First-principles data

At the PBEsol level, TiRuTe (F-43m) shows a bulk modulus K of 162 GPa.

At the r2SCAN level, Mg<sub>2</sub>CrO<sub>5</sub> (C2/m) shows a bulk modulus K of 55 GPa.

According to r2SCAN, FeV<sub>3</sub>N<sub>4</sub> (Cm) has a bulk modulus K of 288 GPa.

According to LDA, Ni<sub>2</sub>PtP (Cmcm) has a bulk modulus K of 260 GPa.

At the r²SCAN+rVV10 level, Sr<sub>4</sub>ThO<sub>4</sub>N (I4/mmm) shows a bulk modulus K of 112 GPa.

At the r²SCAN+rVV10 level, LiAl<sub>2</sub>O<sub>2</sub>N (Pnnm) shows a bulk modulus K of 134 GPa.

According to r2SCAN, ZrNb<sub>7</sub>In<sub>20</sub> (Cmcm) has a bulk modulus K of 97 GPa.

According to r2SCAN, Y2Ni3Ga (P63/mmc) has a bulk modulus K of 116 GPa.

At the r²SCAN+rVV10 level, Ta<sub>2</sub>FeCoSiSb (Pmn2<sub>1</sub>) shows a bulk modulus K of 205 GPa.

According to r²SCAN+rVV10, Mg<sub>2</sub>Be<sub>6</sub>Te<sub>3</sub>Se<sub>5</sub> (Pm) has a bulk modulus K of 64 GPa.

At the r²SCAN+rVV10 level, Cu<sub>2</sub>ZnSnTe<sub>2</sub>Se<sub>2</sub> (C2) shows a bulk modulus K of 60 GPa.

According to r2SCAN, Si (P-3m1) has a bulk modulus K of 71 GPa. Measurements on Si (diamond, Fd-3m) find a bulk modulus of 99 GPa.

According to r2SCAN, CuTaSe<sub>2</sub> (P6<sub>3</sub>mc) has a bulk modulus K of 112 GPa.

At the r2SCAN level, InCl (Cmcm) shows a bulk modulus K of 15 GPa.

At the r2SCAN level, Mg<sub>4</sub>Al<sub>6</sub>O<sub>12</sub>Te (I-43m) shows a bulk modulus K of 107 GPa.

At the r2SCAN level, Ni3Cu2 (C2/m) shows a bulk modulus K of 194 GPa.

At the r²SCAN+rVV10 level, ZnGa2Cl4 (P21/c) shows a bulk modulus K of 11 GPa.

According to r2SCAN, PaSiSe (I4/mmm) has a bulk modulus K of 107 GPa.

According to r2SCAN, ordered W<sub>0.5</sub>Mo<sub>0.5</sub> (Cmmm) has a bulk modulus K of 297 GPa.

At the r2SCAN level, NbPd<sub>2</sub>Pt (I4/mmm) shows a bulk modulus K of 234 GPa.

At the r2SCAN level, Ta<sub>2</sub>NbC<sub>3</sub> (I4/mmm) shows a bulk modulus K of 330 GPa.

According to r2SCAN, MoB2O6 (P-1) has a bulk modulus K of 31 GPa.

At the r²SCAN+D4 level, Hf<sub>2</sub>GeTe<sub>2</sub> (P6<sub>3</sub>/mmc) shows a bulk modulus K of 39 GPa.

According to r2SCAN, HgAl<sub>2</sub>SiO<sub>6</sub> (C2) has a bulk modulus K of 141 GPa.